Q: What does r2SCAN give for interstitially incorporated Ca in amorphous Si3N4 (EF = (E_VBM + E_CBM)/2) (remark: not checked against measurements; a learned potential made the glass; no lower charge was tried; the guest binds to a flaw of the glass in some cells)?
A: The ground-state charge state is 0.00 e.

Task: estimate the HSE06 result for interstitial H near the interface of HfO2/SiO2 on Si(001) (6.5 Å into the Si from interface 1, the upper (001) face of Si against SiO2, bonded to 2 Si at charge +1, bonded to 1 Si at charge -1) (remark: one site in one model; its depth differs with its charge).
Answer: total spin moment in charge state +1 0.00 Bohr magnetons, shortest bond length of the H atom, to Si, charge state +1 1.595 angstrom and IAO atomic charge of H for the defect in charge state +1 -0.13 e

Task: estimate the RPBE//rev-vdW-DF2 result for SiH4(ads) → SiH3(ads) + H(ads) on Ru(0001) at a Si precoverage of 11.8 nm⁻² (1.02 nm² surface supercell) (remark: an adsorbed state may be short-lived; the layer has a lower arrangement that the search missed; the reactant is unbound in this method, so this means little).
Answer: activation energy from the adsorbed reactant 0.29 eV

Task: estimate the rev-vdW-DF2 result for the reaction CH2C(O)CHCCH* → CH2C(O)CHCC* + H* on Sc/Si-terminated ScSi(010) (axes c < a < b) (remark: this method missed its lab check).
Answer: activation energy from the adsorbed reactant 1.10 eV

Task: estimate the r2SCAN result for a stack of amorphous ZrO2 on amorphous Al2O3 (interface 2) (remark: one small model of the interface; the same calculation in HSE06 missed its lab check).
Answer: VB offset (positive when the VBM of a-ZrO2 lies above that of a-Al2O3) -0.54 eV and CB offset for electrons in a-ZrO2 at the a-Al2O3 barrier, EC(a-Al2O3) − EC(a-ZrO2) 0.92 eV

Task: estimate the HISS result for missing O atom with 2 H atoms added, near the boundary of amorphous SiO2 on amorphous InGaZnO4 (within non-crystalline InGaZnO4, 0.8 Å from interface no. 1) (remark: one site in one model; one charge is only metastable; the passivant doesn't stay bonded at the defect; includes a wider rearrangement of the stack; an unsure charge correction; its depth differs with its charge; the same calculation in HSE06 missed its lab check).
Answer: +4/+3 trap level above the valence band edge of amorphous InGaZnO4 5.37 eV

Q: What does transition-state theory on HSE06-D3(BJ)//r2SCAN+rVV10 give for butanethiol adsorbed on (0001) surface of β-Si3N4 bearing 6.0 chlorine atoms and 6.0 NH groups per square nanometer (at a gas pressure of 10 Pa, in a 1.50 nm² simulation cell) (remark: not checked against measurements)?
A: The log10 of the equilibrium fractional coverage by the intact molecule at 250 °C, ignoring reactions is -9.0.

Task: estimate the r2SCAN result for an O atom (bonded to 3 In; 3.57 Å from the defect) at interstitial H (charge +1; as a hydroxyl; nearest metals In at 2.7 Å, In at 2.8 Å, In at 3.1 Å, In at 3.2 Å and In at 3.2 Å) in amorphous In2O3 (a-In2O3) (remark: such values missed their lab check; a learned potential made the glass; includes a lasting rearrangement of the glass).
Answer: ¹⁷O quadrupolar coupling constant C_Q 4.61 MHz and EFG asymmetry parameter η 0.12

Task: estimate the r2SCAN + T-matrix and Boltzmann transport result for an In-for-Al substitution in AlAs (neutral charge state, defect density 1×10²⁰ cm⁻³) (remark: this method missed its lab check).
Answer: suppression of the phonon thermal conductivity at 300 K 61 % and Δ(1/κ) at 300 K 15 m K/kW

Q: What does rev-vdW-DF2 give for the band of the rock of AsH2 bonded to Si (one mode per cell) at the reacting site after the step AsH3(g) → AsH2* + H* (at the two atoms of one dimer (bare Si and bare Si)) on clean Si0.5Ge0.5(001)-2×1 (2.5 nm² cell) (remark: not checked against measurements; the product may have lower forms)?
A: The IR intensity per cell from the dynamic dipole normal to the surface is 2.9 km/mol.

Q: What does HISS give for hydrogen interstitial in low-density a-InGaZnO4 with a density of 5.53 g cm⁻³ (mean across sites) (remark: a learned potential made the glass; leaves out levels buried in the valence band, so may be too shallow)?
A: The occupied Kohn–Sham level of H with respect to the conduction-band bottom at charge -1 is -2.85 eV.

Q: What does LAK on r2SCAN geometries give for an In atom (bonded to 5 O; 3.55 Å from the defect) at an O vacancy holding one H (charge +1; as H on metal; the missing O was bonded to 3 In; nearest metals In at 1.8 Å, In at 2.1 Å, In at 3.5 Å, In at 3.6 Å and In at 3.6 Å) in amorphous InZnO_x (In/Zn = 2/1) (remark: such values missed their lab check, which had only other elements; a learned potential made the glass; includes a lasting rearrangement of the glass; the sign means little, as η is near 1)?
A: The quadrupole coupling constant C_Q of ¹¹⁵In is 171 MHz.

Q: What does harmonic transition-state theory on optB88-vdW//rev-vdW-DF2 give for CHCHCHCHC(C)O(a) → CCHCHCHC(C)O(a) + H(a) on the Ir(211) facet (remark: the same calculation in rev-vdW-DF2 missed its lab check on barriers)?
A: The log10 of the forward rate constant in s⁻¹ at 200 °C is 4.6, the log10 of the forward rate constant in s⁻¹ at 300 °C is 6.0, the log10 of the forward rate constant in s⁻¹ at 400 °C is 7.0 and the log10 of the reverse rate coefficient in s⁻¹ per surface site at 300 °C, for unit coverages of the reacting species is 4.5.

Q: What does PBEsol give for aluminum atoms randomly occupying titanium lattice sites in TiAl (space group No. 123) (c = 11.8/100 per lattice site, or 24% relative to Ti sites only)?
A: The d_min(Ti–Ti) is 2.73 angstrom, the smallest separation between any titanium atom and its nearest aluminum neighbour is 2.67 angstrom and the d_min(Al–Al) is 2.70 angstrom.

Task: estimate the r2SCAN result for antipolar orthorhombic (Pbca) Hf0.5Zr0.5O2 with Ni on 6.25% of the cation sites and compensating vacancies on 3.12% of the O sites (stress-free, one quasi-random Hf15Zr15Ni2O62 cell) (remark: not checked against measurements).
Answer: smallest pseudocubic lattice constant 5.018 angstrom, second-longest pseudocubic lattice parameter 5.095 angstrom and longest pseudocubic lattice parameter 5.229 angstrom

Task: estimate the DD-PBE0 on HSE06 geometries result for an Ag-for-Si substitution in low quartz (SiO2) (charge 0, spin 1/2, about C2 symmetry, nucleus: Si with 4 O at 1.61 to 1.65 Å, 1.65 Å from the atom with the most spin, mean of 2 alike) (remark: HSE06, which gave the structure, may spread the hole too far).
Answer: Voronoi atomic spin population ρ 0.000 electrons

Q: What does PBEsol on rescaled r2SCAN geometries give for He trapped at a vacancy of Ta in TaN (space group P-6m2) (remark: not checked against measurements)?
A: The log10 of the vacancy-to-host-atom ratio at which half of the helium is trapped at 100 °C is -54.3, the log10 of the vacancy-to-host-atom ratio at which half of the helium is trapped at 400 °C is -30.5 and the log10 of the vacancy-to-host-atom ratio at which half of the helium is trapped at 800 °C is -19.4.

Task: estimate the optB88-vdW//rev-vdW-DF2 result for NHN adsorbed on Mo(321) (remark: the same calculation in rev-vdW-DF2 missed its lab check).
Answer: formation energy relative to NH3(g) and H2(g) -0.07 eV

Task: estimate the r2SCAN+rVV10 result for Cr/1T-ZrS2 monolayer with one upper-face S monovacancy (one Cr atom, no substrate) (as adsorbed, incident from above, supercell with 47 atoms in the sheet).
Answer: HOMO energy relative to the vacuum level on the atom's side -5.07 eV and lowest unoccupied eigenvalue aligned to the electrostatic vacuum potential on the atom's side -4.81 eV

Task: estimate the RPBE//rev-vdW-DF2 result for a (210)-oriented PtAl2 surface (space group No. 225) (outer planes as cut: Pt/Al2/Pt/Al2 at depths of 0.0/0.7/1.3/2.0 Å) (remark: not checked against measurements).
Answer: surface energy (at mid-range chemical potentials) 1.50 J/m2

Q: What does harmonic transition-state theory on RPBE//rev-vdW-DF2 give for the reaction W(C2H4)Br4* → WBr4* + C2H4* on W(110) (remark: only an estimate, as no saddle converged; a reactant or product has no intact minimum)?
A: The log10 of the reverse rate coefficient in s⁻¹ per surface site at 300 °C, for unit coverages of the reacting species is 4.0.

Q: What does HSE06 on r2SCAN geometries give for an O atom (bonded to 2 Ga and 2 Zn at 1.87 to 2.12 Å) in a-In–Ga–Zn–O with cation ratio In:Ga:Zn = 1:1:4 (defect-free, melt-quenched sample 2) (remark: such values missed their lab check; a learned potential made the glass)?
A: The ¹⁷O quadrupolar coupling constant C_Q is 2.97 MHz.

Q: What does HSE06 on r2SCAN+rVV10 geometries give for wurtzite-type AlN with indium substituted on 33.3% of the cation sites (zero external stress, single Al32In16N48 SQS cell, concerted ferroelectric switching via layered hexagonal geometry)?
A: The calculated band-gap energy (at the transition state) is 2.68 eV.

Task: estimate the r2SCAN+rVV10//rev-vdW-DF2 result for the reaction SiF2I2* → SiFI2* + F* on Si-terminated tetragonal WSi2(112) (remark: not checked against measurements; the surface itself rearranges).
Answer: reaction energy for separately adsorbed reactants and products -1.59 eV